Within MACE-MPA-0 (machine-learned potential), MgSnO2 [P21/m] is found to have a formation enthalpy of -1.94 eV atom⁻¹.
Within PBE+D3(BJ), a sheet of MgZnBr4 [P2/m] (2 layers) (remark: doubtful) is found to have an electron effective mass m* of 0.35 mₑ.
Within optB86b-vdW, a two-dimensional crystal of AsPTe3 [C2/m] (1 monolayer) is found to have an electron affinity (EA) of 4.24 eV.
Within MACE-MPA-0 (machine-learned potential), the (11-20) Ti3NbCN3 surface [R3m] (film thickness 6.0 Å) is found to have a surface energy of 2.52 J/m².
Within r²SCAN, a neutral beryllium monovacancy (V_Be) (12-fold site) in Be12Ti [C2/m] (26 atoms per supercell) is found to have an average DOS within approximately ±0.4 eV of the Fermi level of 0.211 states/eV per atom.
Within r²SCAN, the (100) surface of SnGeO4 [P-421m] (9.2 Å film) is found to have an electron affinity (EA) of 6.09 eV.
Within r²SCAN, the (110) surface of TiTaO4 [I41md] (4.8 Å film) is found to have a magnetization M of 0.17 μ_B/atom.
Within r²SCAN, B1 CdTe (remark: doubtful) is found to have an average DOS within approximately ±0.4 eV of the Fermi level of 0.294 states/eV per atom.